Relaxed structures from a DFT study of these cases:
- the reaction Hf* + Cl* + CF3COOH(g) → Hf(CF3COO)* + HCl(g) at a top Hf atom (originally bonded to 4 O and 3 Cl) on chlorinated monoclinic HfO2(-111), with 9.2 Cl per nm²
- the reaction Hf(CF3COO)* + 3 Cl* → Hf vacancy + HfCl3(CF3COO)(g) at a top Hf atom (originally bonded to 4 O and 3 Cl) on chlorinated monoclinic HfO2(-111), with 9.2 Cl per nm²
- the reaction Hf* + 4 Cl* → Hf vacancy + HfCl4(g) at a top Hf atom (originally bonded to 4 O and 3 Cl) on chlorinated monoclinic HfO2(-111), with 9.2 Cl per nm²
- the reaction Hf* + 4 Cl* + CF3COOH(g) → Hf vacancy + HfCl3(CF3COO)(g) + HCl(g) at a top Hf atom (originally bonded to 4 O and 3 Cl) on chlorinated monoclinic HfO2(-111), with 9.2 Cl per nm²
- a top Hf atom (originally bonded to 4 O and 3 Cl) carrying 1 CF3COO (the surface has 1 Cl fewer) on chlorinated monoclinic HfO2(-111), with 9.2 Cl per nm²

They can include metastable forms and reference structures, such as a clean host or a free molecule. Learned potentials proposed many of the starting structures, and made any amorphous part.

A slab (2 C, 23 Cl, 3 F, 36 Hf and 62 O atoms), relaxed in r2SCAN+rVV10 with the first 42 atoms held:
126
Lattice="11.8704 0 0 -4.9449 11.0328 0 0 0 30" pbc="T T F"
Cl 4.511 2.11 6
Cl -1.092 5.788 6.001
Cl 5.171 9.465 6
Cl -0.351 2.509 6.469
Cl 5.913 6.187 6.468
Cl 0.31 9.863 6.469
Cl 7.944 3.608 6.684
Cl 2.34 7.286 6.684
Cl -3.265 10.963 6.684
Cl 7.888 0.628 6.99
Cl 2.283 4.305 6.99
Cl -3.322 7.982 6.99
O 10.39 0.469 8.192
Hf 9.594 2.335 8.177
O 4.785 4.146 8.191
Hf 3.989 6.012 8.177
O -0.821 7.824 8.192
Hf -1.616 9.69 8.177
Hf 3.752 2.41 8.281
Hf -1.853 6.087 8.281
Hf 4.413 9.765 8.281
O 4.139 0.48 8.472
O -1.466 4.158 8.473
O 4.799 7.835 8.473
Hf 6.124 0.074 8.667
Hf 0.519 3.752 8.666
Hf 6.784 7.429 8.666
O 1.78 2.051 8.759
O 8.045 5.729 8.76
O 2.44 9.406 8.759
Hf 0.452 0.42 8.874
Hf 6.717 4.098 8.874
Hf 1.112 7.775 8.874
O 5.896 2.092 9.122
O 0.29 5.77 9.121
O 6.556 9.447 9.121
O -0.585 2.196 9.509
O 5.681 5.873 9.509
O 0.076 9.551 9.509
O 8.383 2.891 9.671
O 2.777 6.569 9.671
O -2.828 10.246 9.671
O 3.762 2.926 10.39
O -1.843 6.604 10.378
O 4.422 10.277 10.393
O 6.626 0.191 10.748
O 1.018 3.867 10.745
O 7.282 7.551 10.747
O 0.228 0.29 10.987
O 6.491 3.963 10.987
O 0.889 7.647 10.983
Hf 5.439 2.035 11.289
Hf -0.168 5.71 11.277
Hf 6.099 9.386 11.286
O 4.191 0.413 11.443
O -1.415 4.083 11.448
O 4.854 7.76 11.442
Hf -0.274 2.316 11.622
Hf 5.994 5.994 11.629
Hf 0.385 9.672 11.622
Hf 8.527 3.472 11.664
Hf 2.925 7.159 11.666
Hf -2.682 10.84 11.664
O 9.674 1.683 11.829
O -1.539 9.052 11.831
O 4.071 5.369 11.858
Hf 8.428 0.058 11.985
Hf 2.822 3.741 11.978
Hf -2.78 7.419 11.97
O 1.756 1.828 12.295
O 8.024 5.498 12.267
O 2.413 9.175 12.291
O 7.237 1.901 12.521
O 1.633 5.592 12.502
O -3.97 9.273 12.51
O 4.497 2.846 12.894
O -1.118 6.511 12.868
O 5.14 10.16 12.902
O -0.116 2.908 13.642
O 0.534 10.281 13.638
O 8.836 3.573 13.748
O 6.141 6.567 13.658
O 3.262 7.264 13.751
O -2.36 10.961 13.75
O 2.398 3.709 14.141
O -3.223 7.364 14.128
O 3.028 11.022 14.156
Hf 1.538 1.686 14.414
Hf 7.818 5.356 14.392
O 0.84 7.435 14.44
Hf 2.198 9.032 14.401
O 0.202 0.068 14.497
O 6.457 3.733 14.513
Hf 7.724 2.018 14.577
Hf 2.108 5.733 14.553
Hf -3.474 9.389 14.556
O 9.715 1.604 14.793
O -1.492 8.99 14.809
Hf 4.482 3.39 15.006
O 4.07 5.347 15.01
Hf -1.117 7.051 14.974
Hf 5.144 10.706 15.002
O 3.451 1.651 15.138
Hf -1.364 3.435 15.134
O -2.144 5.301 15.102
Hf -0.697 10.814 15.136
Hf 4.932 7.128 15.188
O 4.067 8.962 15.215
Cl 0.359 5.112 16.213
Cl 6.671 8.844 16.244
Cl 5.967 1.485 16.279
O 2.518 6.93 16.393
Cl 0.313 2.159 16.606
Cl 6.789 5.851 16.569
Cl 0.988 9.529 16.597
Cl 8.621 3.207 16.822
Cl -2.608 10.616 16.815
Cl 3.773 3.694 17.34
Cl -1.754 7.343 17.287
Cl 4.469 11.02 17.305
C 3.252 7.004 17.428
O 4.478 7.161 17.367
F 1.357 6.491 18.76
C 2.582 7.004 18.818
F 2.498 8.273 19.235
F 3.309 6.313 19.686

A slab (2 C, 23 Cl, 3 F, 36 Hf and 62 O atoms), relaxed in r2SCAN+rVV10 with the first 42 atoms held:
126
Lattice="11.8704 0 0 -4.9449 11.0328 0 0 0 30" pbc="T T F"
Cl 4.511 2.11 6
Cl -1.092 5.788 6.001
Cl 5.171 9.465 6
Cl -0.351 2.509 6.469
Cl 5.913 6.187 6.468
Cl 0.31 9.863 6.469
Cl 7.944 3.608 6.684
Cl 2.34 7.286 6.684
Cl -3.265 10.963 6.684
Cl 7.888 0.628 6.99
Cl 2.283 4.305 6.99
Cl -3.322 7.982 6.99
O 10.39 0.469 8.192
Hf 9.594 2.335 8.177
O 4.785 4.146 8.191
Hf 3.989 6.012 8.177
O -0.821 7.824 8.192
Hf -1.616 9.69 8.177
Hf 3.752 2.41 8.281
Hf -1.853 6.087 8.281
Hf 4.413 9.765 8.281
O 4.139 0.48 8.472
O -1.466 4.158 8.473
O 4.799 7.835 8.473
Hf 6.124 0.074 8.667
Hf 0.519 3.752 8.666
Hf 6.784 7.429 8.666
O 1.78 2.051 8.759
O 8.045 5.729 8.76
O 2.44 9.406 8.759
Hf 0.452 0.42 8.874
Hf 6.717 4.098 8.874
Hf 1.112 7.775 8.874
O 5.896 2.092 9.122
O 0.29 5.77 9.121
O 6.556 9.447 9.121
O -0.585 2.196 9.509
O 5.681 5.873 9.509
O 0.076 9.551 9.509
O 8.383 2.891 9.671
O 2.777 6.569 9.671
O -2.828 10.246 9.671
O 3.762 2.926 10.39
O -1.843 6.604 10.378
O 4.422 10.277 10.393
O 6.626 0.191 10.748
O 1.018 3.867 10.745
O 7.282 7.551 10.747
O 0.228 0.29 10.987
O 6.491 3.963 10.987
O 0.889 7.647 10.983
Hf 5.439 2.035 11.289
Hf -0.168 5.71 11.277
Hf 6.099 9.386 11.286
O 4.191 0.413 11.443
O -1.415 4.083 11.448
O 4.854 7.76 11.442
Hf -0.274 2.316 11.622
Hf 5.994 5.994 11.629
Hf 0.385 9.672 11.622
Hf 8.527 3.472 11.664
Hf 2.925 7.159 11.666
Hf -2.682 10.84 11.664
O 9.674 1.683 11.829
O -1.539 9.052 11.831
O 4.071 5.369 11.857
Hf 8.428 0.058 11.985
Hf 2.822 3.741 11.978
Hf -2.78 7.419 11.969
O 1.756 1.828 12.295
O 8.024 5.498 12.267
O 2.413 9.174 12.291
O 7.237 1.901 12.521
O 1.633 5.592 12.502
O -3.97 9.273 12.51
O 4.497 2.847 12.894
O -1.118 6.511 12.868
O 5.14 10.161 12.902
O -0.116 2.907 13.642
O 0.534 10.28 13.638
O 8.836 3.573 13.748
O 6.14 6.567 13.658
O 3.262 7.264 13.751
O -2.36 10.961 13.75
O 2.398 3.709 14.141
O -3.223 7.364 14.128
O 3.028 11.022 14.156
Hf 1.538 1.686 14.414
Hf 7.818 5.356 14.391
O 0.841 7.435 14.44
Hf 2.198 9.032 14.401
O 0.202 0.068 14.497
O 6.457 3.733 14.513
Hf 7.724 2.018 14.577
Hf 2.108 5.733 14.554
Hf -3.474 9.389 14.556
O 9.715 1.603 14.792
O -1.492 8.99 14.809
Hf 4.482 3.39 15.005
O 4.071 5.347 15.009
Hf -1.117 7.051 14.975
Hf 5.144 10.706 15.002
O 3.451 1.651 15.138
Hf -1.364 3.435 15.133
O -2.144 5.301 15.102
Hf -0.697 10.814 15.136
Hf 4.932 7.129 15.187
O 4.067 8.962 15.216
Cl 0.358 5.111 16.212
Cl 6.671 8.844 16.244
Cl 5.967 1.485 16.279
O 2.518 6.927 16.395
Cl 0.313 2.159 16.606
Cl 6.789 5.851 16.569
Cl 0.989 9.53 16.597
Cl 8.62 3.207 16.822
Cl -2.609 10.615 16.815
Cl 3.772 3.694 17.34
Cl -1.753 7.343 17.288
Cl 4.469 11.019 17.305
C 3.252 7.001 17.428
O 4.478 7.159 17.366
F 1.365 6.471 18.764
C 2.585 6.997 18.819
F 2.487 8.267 19.233
F 3.32 6.317 19.688

A slab (2 C, 23 Cl, 3 F, 36 Hf and 62 O atoms), relaxed in r2SCAN+rVV10 with the first 42 atoms held:
126
Lattice="11.8704 0 0 -4.9449 11.0328 0 0 0 30" pbc="T T F"
Cl 4.511 2.11 6
Cl -1.092 5.788 6.001
Cl 5.171 9.465 6
Cl -0.351 2.509 6.469
Cl 5.913 6.187 6.468
Cl 0.31 9.863 6.469
Cl 7.944 3.608 6.684
Cl 2.34 7.286 6.684
Cl -3.265 10.963 6.684
Cl 7.888 0.628 6.99
Cl 2.283 4.305 6.99
Cl -3.322 7.982 6.99
O 10.39 0.469 8.192
Hf 9.594 2.335 8.177
O 4.785 4.146 8.191
Hf 3.989 6.012 8.177
O -0.821 7.824 8.192
Hf -1.616 9.69 8.177
Hf 3.752 2.41 8.281
Hf -1.853 6.087 8.281
Hf 4.413 9.765 8.281
O 4.139 0.48 8.472
O -1.466 4.158 8.473
O 4.799 7.835 8.473
Hf 6.124 0.074 8.667
Hf 0.519 3.752 8.666
Hf 6.784 7.429 8.666
O 1.78 2.051 8.759
O 8.045 5.729 8.76
O 2.44 9.406 8.759
Hf 0.452 0.42 8.874
Hf 6.717 4.098 8.874
Hf 1.112 7.775 8.874
O 5.896 2.092 9.122
O 0.29 5.77 9.121
O 6.556 9.447 9.121
O -0.585 2.196 9.509
O 5.681 5.873 9.509
O 0.076 9.551 9.509
O 8.383 2.891 9.671
O 2.777 6.569 9.671
O -2.828 10.246 9.671
O 3.763 2.92 10.391
O -1.844 6.6 10.372
O 4.414 10.27 10.394
O 1.017 3.863 10.744
O 7.277 7.546 10.747
O 6.628 0.192 10.752
O 0.227 0.289 10.984
O 6.492 3.966 10.988
O 0.892 7.648 10.984
Hf 5.442 2.033 11.286
Hf -0.166 5.707 11.273
Hf 6.097 9.389 11.28
O 4.196 0.412 11.451
O -1.416 4.084 11.451
O 4.858 7.761 11.474
Hf -0.277 2.312 11.619
Hf 5.99 5.996 11.641
Hf 0.392 9.67 11.628
Hf 8.526 3.473 11.665
Hf 2.92 7.159 11.672
Hf -2.679 10.837 11.658
O 9.664 1.688 11.821
O 4.068 5.369 11.842
O -1.535 9.05 11.824
Hf 8.426 0.055 11.995
Hf 2.823 3.739 11.977
Hf -2.775 7.418 11.961
O 1.757 1.821 12.286
O 8.018 5.5 12.278
O 2.416 9.173 12.31
O 7.227 1.914 12.537
O 1.632 5.584 12.497
O -3.97 9.266 12.503
O 4.514 2.855 12.893
O -1.115 6.514 12.855
O 5.158 10.198 12.884
O -0.124 2.884 13.639
O 0.537 10.265 13.644
O 6.13 6.542 13.717
O -2.367 10.95 13.738
O 8.831 3.575 13.753
O 3.233 7.257 13.755
O 2.371 3.679 14.129
O -3.213 7.352 14.119
O 3.02 11.027 14.165
Hf 1.543 1.673 14.404
Hf 7.848 5.36 14.398
O 0.832 7.42 14.433
Hf 2.192 9.019 14.44
O 0.21 0.04 14.517
Hf -3.468 9.373 14.544
Hf 7.728 2.02 14.585
O 6.476 3.785 14.624
Hf 2.101 5.701 14.556
O 9.713 1.602 14.781
O -1.493 8.983 14.792
O 4.081 5.304 14.887
Hf 4.483 3.371 14.995
Hf -1.103 7.048 14.967
Hf 5.168 10.719 14.988
O 3.449 1.632 15.123
Hf -1.346 3.425 15.143
O -2.097 5.286 15.084
O 4.127 8.987 15.12
Hf -0.701 10.806 15.131
Hf 4.866 7.126 15.19
Cl 0.379 5.105 16.242
Cl 6.71 8.709 16.226
Cl 5.973 1.483 16.274
O 7.375 5.799 16.403
Cl 0.327 2.147 16.602
Cl 0.927 9.564 16.611
Cl 2.723 7.059 16.695
Cl 8.669 3.146 16.846
Cl -2.629 10.596 16.801
O 5.398 6.382 17.173
Cl 3.761 3.653 17.298
C 6.541 5.919 17.332
Cl -1.706 7.359 17.285
Cl 4.568 10.963 17.312
C 6.931 5.484 18.766
F 8.243 5.509 18.941
F 6.488 4.239 18.971
F 6.357 6.295 19.65

A slab (2 C, 23 Cl, 3 F, 36 Hf and 62 O atoms), relaxed in r2SCAN+rVV10 with the first 42 atoms held:
126
Lattice="11.8704 0 0 -4.9449 11.0328 0 0 0 30" pbc="T T F"
Cl 4.511 2.11 6
Cl -1.092 5.788 6.001
Cl 5.171 9.465 6
Cl -0.351 2.509 6.469
Cl 5.913 6.187 6.468
Cl 0.31 9.863 6.469
Cl 7.944 3.608 6.684
Cl 2.34 7.286 6.684
Cl -3.265 10.963 6.684
Cl 7.888 0.628 6.99
Cl 2.283 4.305 6.99
Cl -3.322 7.982 6.99
O 10.39 0.469 8.192
Hf 9.594 2.335 8.177
O 4.785 4.146 8.191
Hf 3.989 6.012 8.177
O -0.821 7.824 8.192
Hf -1.616 9.69 8.177
Hf 3.752 2.41 8.281
Hf -1.853 6.087 8.281
Hf 4.413 9.765 8.281
O 4.139 0.48 8.472
O -1.466 4.158 8.473
O 4.799 7.835 8.473
Hf 6.124 0.074 8.667
Hf 0.519 3.752 8.666
Hf 6.784 7.429 8.666
O 1.78 2.051 8.759
O 8.045 5.729 8.76
O 2.44 9.406 8.759
Hf 0.452 0.42 8.874
Hf 6.717 4.098 8.874
Hf 1.112 7.775 8.874
O 5.896 2.092 9.122
O 0.29 5.77 9.121
O 6.556 9.447 9.121
O -0.585 2.196 9.509
O 5.681 5.873 9.509
O 0.076 9.551 9.509
O 8.383 2.891 9.671
O 2.777 6.569 9.671
O -2.828 10.246 9.671
O 3.76 2.926 10.376
O -1.865 6.607 10.384
O 4.444 10.274 10.419
O 6.637 0.191 10.746
O 1.004 3.854 10.733
O 7.273 7.555 10.755
O 0.234 0.285 11
O 6.493 3.964 10.968
O 0.886 7.653 10.996
Hf 5.455 2.013 11.232
Hf -0.176 5.713 11.288
Hf 6.102 9.367 11.304
O 4.836 7.751 11.425
O 4.21 0.416 11.472
O -1.413 4.081 11.484
Hf 5.966 5.973 11.54
Hf -0.27 2.3 11.632
Hf 0.398 9.662 11.641
Hf 8.534 3.454 11.669
Hf -2.68 10.846 11.684
O 9.67 1.671 11.835
O 4.064 5.358 11.844
Hf 2.896 7.153 11.753
O -1.544 9.072 11.818
Hf 8.411 0.059 11.993
Hf 2.769 3.781 11.953
Hf -2.768 7.459 11.983
O 1.773 1.844 12.312
O 7.976 5.504 12.305
O 2.445 9.18 12.3
O 7.241 1.94 12.499
O 1.583 5.582 12.48
O -3.953 9.298 12.547
O 4.504 2.849 12.818
O -1.128 6.567 12.868
O 5.158 10.125 12.962
O -0.17 2.731 13.645
O 0.506 10.109 13.646
O 8.9 3.594 13.768
O 3.042 7.224 13.833
O -2.329 11.021 13.794
Cl 5.82 6.711 13.937
O 2.534 3.785 14.1
O -3.203 7.341 14.139
O 3.072 11.02 14.113
Hf 1.492 1.695 14.445
Hf 7.88 5.342 14.366
Hf 2.189 9.015 14.445
O 0.22 0.081 14.64
Hf 7.651 2.004 14.626
O 6.505 3.869 14.564
Hf -3.425 9.38 14.649
Hf 1.897 5.708 14.707
Hf 4.569 3.172 14.762
O -0.006 5.087 14.827
O 0.85 7.525 14.898
O -1.469 8.971 14.924
O 9.713 1.563 15.011
Hf -1.127 6.945 15.025
Hf 5.133 10.666 14.965
O 5.732 1.466 15.056
Hf -1.339 3.545 15.134
Hf -0.674 10.928 15.138
O 3.307 1.745 15.423
O 9.486 5.307 15.503
O 3.763 9.21 15.782
Cl 6.678 8.618 16.136
Cl 4.185 5.164 16.179
Cl 0.433 2.588 16.637
Cl 1.043 10.015 16.708
Cl 8.237 3.028 16.866
O 1.523 5.588 16.86
Cl -2.608 10.566 16.867
Cl -1.171 7.213 17.43
Cl 10.075 0.047 17.595
O 2.383 7.482 17.61
C 1.768 6.394 17.767
Hf 3.674 9.077 17.852
Cl 5.191 7.701 18.921
F 0.499 5.03 19.244
C 1.426 5.976 19.214
Cl 2.581 10.092 19.638
F 2.558 5.483 19.75
F 1.033 7.015 19.939

A slab (2 C, 23 Cl, 3 F, 36 Hf and 62 O atoms), relaxed in r2SCAN+rVV10 with the first 42 atoms held:
126
Lattice="11.8704 0 0 -4.9449 11.0328 0 0 0 30" pbc="T T F"
Cl 4.511 2.11 6
Cl -1.092 5.788 6.001
Cl 5.171 9.465 6
Cl -0.351 2.509 6.469
Cl 5.913 6.187 6.468
Cl 0.31 9.863 6.469
Cl 7.944 3.608 6.684
Cl 2.34 7.286 6.684
Cl -3.265 10.963 6.684
Cl 7.888 0.628 6.99
Cl 2.283 4.305 6.99
Cl -3.322 7.982 6.99
O 10.39 0.469 8.192
Hf 9.594 2.335 8.177
O 4.785 4.146 8.191
Hf 3.989 6.012 8.177
O -0.821 7.824 8.192
Hf -1.616 9.69 8.177
Hf 3.752 2.41 8.281
Hf -1.853 6.087 8.281
Hf 4.413 9.765 8.281
O 4.139 0.48 8.472
O -1.466 4.158 8.473
O 4.799 7.835 8.473
Hf 6.124 0.074 8.667
Hf 0.519 3.752 8.666
Hf 6.784 7.429 8.666
O 1.78 2.051 8.759
O 8.045 5.729 8.76
O 2.44 9.406 8.759
Hf 0.452 0.42 8.874
Hf 6.717 4.098 8.874
Hf 1.112 7.775 8.874
O 5.896 2.092 9.122
O 0.29 5.77 9.121
O 6.556 9.447 9.121
O -0.585 2.196 9.509
O 5.681 5.873 9.509
O 0.076 9.551 9.509
O 8.383 2.891 9.671
O 2.777 6.569 9.671
O -2.828 10.246 9.671
O 3.774 2.915 10.356
O -1.879 6.605 10.408
O 4.446 10.284 10.412
O 6.642 0.193 10.741
O 0.994 3.859 10.726
O 7.283 7.555 10.761
O 0.227 0.274 10.996
O 6.499 3.975 10.975
O 0.886 7.654 10.994
Hf 5.474 1.999 11.225
Hf -0.204 5.718 11.279
Hf 6.114 9.373 11.297
O 4.842 7.761 11.395
O 4.213 0.408 11.463
O -1.428 4.088 11.482
Hf -0.283 2.298 11.622
Hf 5.974 5.983 11.565
Hf 0.397 9.657 11.65
Hf 8.515 3.493 11.712
Hf 2.915 7.184 11.713
Hf -2.672 10.828 11.678
O -1.542 9.051 11.834
O 9.661 1.693 11.852
Hf 2.778 3.761 11.899
O 4.064 5.361 11.861
Hf 8.417 0.064 11.986
Hf -2.78 7.427 12.041
O 1.769 1.824 12.276
O 2.456 9.196 12.286
O 7.926 5.54 12.394
O 7.235 1.941 12.502
O 1.576 5.578 12.454
O -3.944 9.284 12.565
O 4.505 2.83 12.794
O -1.111 6.541 12.909
O 5.161 10.141 12.937
O -0.143 2.796 13.62
O 0.53 10.109 13.64
O 8.84 3.623 13.807
O 3.048 7.235 13.762
O -2.31 11.015 13.786
O 2.515 3.736 14.005
Cl 5.794 6.814 13.973
O 3.086 11.019 14.134
O -3.203 7.366 14.225
Hf 1.508 1.707 14.41
Hf 1.892 5.699 14.513
Hf 2.234 9.011 14.462
O 0.235 0.088 14.605
Hf 7.65 2.015 14.619
O 6.442 3.888 14.603
Hf 7.819 5.391 14.569
Hf -3.368 9.405 14.648
Hf 4.54 3.175 14.728
O 9.742 1.587 14.925
O 0.912 7.505 14.943
O -1.425 8.977 14.922
Hf 5.138 10.695 14.934
O 5.722 1.491 15.026
O 0.094 5.092 15.025
Hf -1.329 3.541 15.119
Hf -1.078 6.955 15.098
Hf -0.623 10.935 15.144
O 3.304 1.746 15.405
O -2.295 5.302 15.471
O 3.917 9.044 15.649
Cl 3.651 5.026 16.259
Cl 6.764 8.866 16.352
Cl 0.424 2.535 16.629
O 7.099 5.843 16.558
Cl 1.115 10.067 16.663
Cl 8.321 2.992 16.835
Cl -2.52 10.58 16.882
Cl 9.627 0.045 17.48
Cl -1.186 7.211 17.47
C 6.478 6.074 17.601
Hf 4.417 8.564 17.637
O 5.45 6.79 17.71
Cl 2.403 7.508 18.105
F 8.247 5.202 18.932
C 6.935 5.38 18.912
F 6.322 4.183 18.971
Cl 5.043 9.006 19.856
F 6.575 6.089 19.972

A slab (2 C, 23 Cl, 3 F, 36 Hf and 62 O atoms), relaxed in r2SCAN+rVV10 with the first 42 atoms held:
126
Lattice="11.8704 0 0 -4.9449 11.0328 0 0 0 30" pbc="T T F"
Cl 4.511 2.11 6
Cl -1.092 5.788 6.001
Cl 5.171 9.465 6
Cl -0.351 2.509 6.469
Cl 5.913 6.187 6.468
Cl 0.31 9.863 6.469
Cl 7.944 3.608 6.684
Cl 2.34 7.286 6.684
Cl -3.265 10.963 6.684
Cl 7.888 0.628 6.99
Cl 2.283 4.305 6.99
Cl -3.322 7.982 6.99
O 10.39 0.469 8.192
Hf 9.594 2.335 8.177
O 4.785 4.146 8.191
Hf 3.989 6.012 8.177
O -0.821 7.824 8.192
Hf -1.616 9.69 8.177
Hf 3.752 2.41 8.281
Hf -1.853 6.087 8.281
Hf 4.413 9.765 8.281
O 4.139 0.48 8.472
O -1.466 4.158 8.473
O 4.799 7.835 8.473
Hf 6.124 0.074 8.667
Hf 0.519 3.752 8.666
Hf 6.784 7.429 8.666
O 1.78 2.051 8.759
O 8.045 5.729 8.76
O 2.44 9.406 8.759
Hf 0.452 0.42 8.874
Hf 6.717 4.098 8.874
Hf 1.112 7.775 8.874
O 5.896 2.092 9.122
O 0.29 5.77 9.121
O 6.556 9.447 9.121
O -0.585 2.196 9.509
O 5.681 5.873 9.509
O 0.076 9.551 9.509
O 8.383 2.891 9.671
O 2.777 6.569 9.671
O -2.828 10.246 9.671
O 3.765 2.927 10.356
O -1.872 6.606 10.402
O 4.445 10.286 10.407
O 6.638 0.19 10.738
O 0.998 3.868 10.733
O 7.28 7.55 10.757
O 0.23 0.28 10.996
O 6.497 3.977 10.971
O 0.883 7.647 10.999
Hf 5.465 2.003 11.217
Hf -0.186 5.714 11.292
Hf 6.109 9.37 11.29
O 4.204 0.405 11.442
O 4.838 7.76 11.409
O -1.426 4.083 11.465
Hf -0.282 2.305 11.621
Hf 5.972 5.979 11.562
Hf 0.388 9.655 11.641
Hf 8.516 3.497 11.71
Hf 2.907 7.166 11.737
Hf -2.675 10.832 11.675
O -1.545 9.045 11.842
O 9.666 1.694 11.862
Hf 2.773 3.777 11.922
O 4.064 5.362 11.856
Hf 8.411 0.077 11.974
Hf -2.787 7.416 12.02
O 1.767 1.835 12.286
O 2.451 9.191 12.286
O 7.925 5.533 12.394
O 7.236 1.949 12.488
O 1.58 5.587 12.502
O -3.951 9.282 12.556
O 4.49 2.822 12.777
O -1.16 6.486 12.899
O 5.172 10.157 12.926
O -0.136 2.821 13.625
O 0.527 10.157 13.621
O 8.872 3.625 13.808
O 3.088 7.238 13.799
O -2.311 11.017 13.776
O 2.535 3.771 14.041
Cl 5.795 6.777 13.971
O 8.043 0.01 14.106
O -3.204 7.36 14.219
Hf 1.521 1.72 14.41
Hf 2.202 9.023 14.416
O 0.244 0.102 14.599
Hf 7.667 2.019 14.618
O 6.472 3.866 14.554
Hf 7.826 5.378 14.565
Hf 1.948 5.734 14.63
Hf -3.373 9.407 14.627
Hf 4.58 3.132 14.719
O 0.821 7.539 14.653
O -1.436 8.986 14.91
Hf 5.159 10.722 14.906
O 5.747 1.466 15.039
O 9.751 1.604 14.982
Hf -1.099 6.959 15.045
Hf -1.301 3.559 15.127
O 0.126 5.12 15.08
Hf -0.629 10.925 15.141
O 3.313 1.719 15.395
O -2.301 5.294 15.497
O 3.919 9.115 15.58
Cl 3.869 4.807 16.337
Cl 6.737 8.785 16.272
Cl 0.445 2.54 16.636
O 7.022 5.842 16.572
Cl 1.123 10.046 16.657
Cl 8.243 2.951 16.866
Cl -2.561 10.563 16.876
Cl 2.314 7.142 17.173
Cl -1.125 7.246 17.426
Hf 4.327 8.497 17.459
Cl 4.911 10.962 17.541
C 6.509 6.121 17.656
O 5.492 6.857 17.85
F 8.391 5.279 18.84
C 7.094 5.509 18.956
F 6.455 4.352 19.19
Cl 3.622 8.865 19.653
F 6.887 6.323 19.987

A molecule (2 C, 3 Cl, 3 F, 1 Hf and 2 O atoms), relaxed in r2SCAN+rVV10:
11
pbc="F F F"
Hf 0.375 -1.574 1.09
Cl 1.75 -2.984 -0.101
Cl -1.625 -2.543 1.689
Cl 1.479 -1.292 3.103
O 0.475 0.549 0.746
C -0.132 0.444 -0.367
C -0.399 1.729 -1.174
F -0.993 1.454 -2.327
F -1.184 2.542 -0.461
F 0.757 2.351 -1.416
O -0.503 -0.675 -0.782
